compound; symmetry; system; method; remark; N(E) within ~0.4 eV of EF [states/eV per atom]
Sr2TiRuO6; P4/mmm; -; AM05; -; 0.374
Hf4Ti2C3N3; C2/m; B substituting for C (next to 2 Hf and 4 Ti), 11.1% B; PBEsol; -; 0.257
Hf5ZrN6; P-6m2; -; rSCAN; -; 0.235
AgCuAl6; Pmmm; -; vdW-DF; doubtful; 0.301
TaCrAlC; P-3m1; substitutional titanium impurity at the tantalum site, 25% Ti-doped; PBEsol; doubtful: the average over energy may be far from the value at the Fermi level itself, and can even change the other way; 0.566
Hf3NbO8; I-42m; neutral O vacancy (4-fold site), 24-atom cell; PBE; doubtful; 0.325
NiRu3Al4; Im-3m; substitutional cobalt impurity at the nickel site, site fraction 1/4; PBEsol; doubtful; 0.569
hexagonal Sc3In; -; substitutional lead impurity at the indium site, 25% Pb-doped; PBEsol; doubtful; 1.437
ordered Sn0.5Si0.5; R3m; -; r²SCAN; -; 0.162
TiMoS3Te; P3m1; Fe substituting for Ti, 1 in 4; rev-vdW-DF2; doubtful; 0.329
NbMo3S7Se; P3m1; neutral sulfur-on-molybdenum antisite defect (site 1 of 3), 36-site supercell; PBE; -; 0.301
TaNbW2S8; P1; -; PBE+D3(BJ); -; 0.414
NbWS3Se; P3m1; -; LDA; doubtful; 0.376
PdNiSi2; P2_1/m; substitutional gallium impurity at the silicon site (8-fold site), 12.5% Ga-doped; PBE; -; 0.301
TaWMo2S8; Pmm2; neutral tungsten-on-sulfur antisite defect (next to 1 Mo and 2 W), 24-site supercell; rVV10; -; 0.306
TiTaAg3Al3; Pmm2; neutral Ta-on-Ag antisite (next to 4 Ag, 6 Al, 2 Ta and 2 Ti), 32-atom cell; r²SCAN; -; 0.614
TaW5N6; P3m1; -; PBE; -; 0.690
NbSi2; P3112; Hf substituting for Nb, 1 in 9; r²SCAN; -; 0.283
ordered HfTa0.5Nb0.5C2; C2/m; -; optB86b-vdW; -; 0.295
NbNiSi; F-43m; neutral nickel-on-niobium antisite defect, 24-site supercell; PW91; -; 0.676
NaCl-type HfC; -; neutral vacant carbon site, 32-site supercell; SCAN; -; 0.166
NbMo2CN2; P3m1; substitutional boron impurity at the carbon site, site fraction 1/4; r²SCAN; -; 0.248
GeSb2Te4; R-3m; substitutional aluminum impurity at the germanium site, site fraction 1/4; rev-vdW-DF2; -; 0.425
TiNbAlC; P-6m2; -; LAK; -; 0.316